| Formula | Symmetry | Theory | Calculated non-polar reference's band gap [eV] |
|---|---|---|---|
| Zr₁₁VO₂₄ | P1 | r2SCAN+U | 1.51 |